DFT results

Compound  Space group  Case  Functional  Remark  Interstitial F–vacancy binding energy without zero-point correction (positive = attractive) [eV]  F–vacancy binding energy (relative to interstitial F, positive for attraction, with r2SCAN ZPE correction) [eV]
TaB$_{2}$  P6/mmm  F at a vacancy trap on the B sublattice, nearest neighbors of F: 1 B  r2SCAN+rVV10 on rescaled r2SCAN geometries  not checked against measurements; the real crystal is probably full of vacancies, unlike this ideal one  1.83  1.83